Computed values

compound & space group & system & theory & result \\
\hline
W2CrTe4Se2 & P3m1, trigonal & - & TASK & magnetic moment 0.23 μB/atom \\
CsY5S8 & C2/m & -2.4% biaxial strain in the (001) plane & PBEsol & volume 25.6 Å³/atom \\